Computed values

Q: What does r2SCAN+rVV10 give for a freestanding HfO2 membrane with (010) faces and 6 cation layers, derived from the monoclinic P21/c polymorph (relaxed in-plane lattice parameters, as-cut surface areas, clean surfaces) (remark: this method missed its lab check)?
A: The surface relaxation of the metal-layer spacing d_1,2 compared with the bulk crystal (first layer outermost, mean of both surfaces) is -7.1 %, the surface relaxation of the metal-layer spacing d_2,3 compared with the bulk crystal (first layer outermost, mean of both surfaces) is 2.7 % and the surface relaxation of the metal-layer spacing d_3,4 compared with the bulk crystal (first layer outermost, mean of both surfaces) is 0.1 %.